Within r2SCAN+U, PtMn2O6 (space group P321) is found to have a stiffness coefficient c11 of 403 GPa, a stiffness coefficient c12 of 152 GPa, a stiffness coefficient c13 of 165 GPa, a stiffness coefficient c33 of 279 GPa, a stiffness coefficient c44 of 156 GPa and a stiffness coefficient c14 of 10.7 GPa. Pb3NiTb5 (space group P6_3/mcm) was studied in r²SCAN, where its stiffness coefficient c11 equals 126 GPa, its stiffness coefficient c12 equals 48.2 GPa, its stiffness coefficient c13 equals 37.8 GPa, its stiffness coefficient c33 equals 84.4 GPa and its stiffness coefficient c44 equals 33.8 GPa. PdCoMgO4 (space group Imma) was studied in r2SCAN+U, where its stiffness coefficient c44 equals 62.3 GPa, its stiffness coefficient c55 equals 65.1 GPa and its stiffness coefficient c66 equals 30.4 GPa. Within r2SCAN+rVV10, C6H12N2S2 (space group P21/c) is found to have a stiffness coefficient c44 of 7.2 GPa, a stiffness coefficient c55 of 9.6 GPa, a stiffness coefficient c66 of 9.4 GPa, a stiffness coefficient c15 of 1.2 GPa, a stiffness coefficient c25 of -2.0 GPa and a stiffness coefficient c35 of 1.2 GPa. Nb4FeTe4 (space group Pbam) was studied in r2SCAN+rVV10, where its stiffness coefficient c44 equals 14.4 GPa, its stiffness coefficient c55 equals 12.5 GPa and its stiffness coefficient c66 equals 12.1 GPa. Within r²SCAN, CuNb4P (space group P4/mcc) is found to have a stiffness coefficient c11 of 311 GPa, a stiffness coefficient c12 of 143 GPa, a stiffness coefficient c13 of 147 GPa, a stiffness coefficient c33 of 288 GPa, a stiffness coefficient c44 of 100 GPa and a stiffness coefficient c66 of 105 GPa. Within r²SCAN, PtMg2Sc (space group Cmcm) is found to have a stiffness coefficient c44 of 36.0 GPa, a stiffness coefficient c55 of 58.5 GPa and a stiffness coefficient c66 of 36.0 GPa. clinopyroxene CoCaGe2O6 was studied in r2SCAN+U, where its stiffness coefficient c46 equals 6.9 GPa.